Simulation summary

Mg₂Zn₃S₅ (space group Imm2), (100) facet, t_film = 7.7 Å | r²SCAN+D4 | EA 3.0 eV